First-principles data

Calculations on NaRbH2O2 in Pm with DFT (PBE) yield a smallest first-neighbour distance of rubidium of 2.963 angstrom.

With DFT (PBEsol), we obtain for monoclinic MoRb2O4 a smallest first-neighbour distance of rubidium of 2.804 angstrom and a d_max from Rb to its first coordination shell of 3.274 angstrom.